DFT results

| Formula | Symmetry | System | Functional | Result |
|---|---|---|---|---|
| Ca1 Ga2 La2 Ni4 | #12 | - | PBEsol | average distance from La to its 11 nearest neighbors 3.111 Å |
| Fe3 Ni4 Pt1 | #139 | point defect Ni_Pt^{×}, 32 atoms/cell | r2SCAN+rVV10 | average DOS within approximately ±0.4 eV of the Fermi level 0.605 states/eV per atom; spin polarization near E_F -55.52 %; total spin moment per cell 50.49 Bohr magnetons; highest spin magnetic moment among all atomic sites 3.173 Bohr magnetons |
| Ge1 Pt2 Y1(11-20) surface | #194 | 10.8 Å thick film | PBEsol | surface formation energy 1.45 J/m2 |
| PtPdAl | Pnma | neutral Pt-on-Pd antisite, 24-atom cell, from the pure elements | r2SCAN | ΔE_f -0.08 eV |